formula, symmetry, functional, remark, formation energy [eV/atom]
CaZnAsI, "R-3m, rhombohedral", rVV10, -, -1.1
InGa6P4Sb3, "Cm, monoclinic", DFT (LDA), doubtful: it includes the strain energy of another functional's geometry, -0.2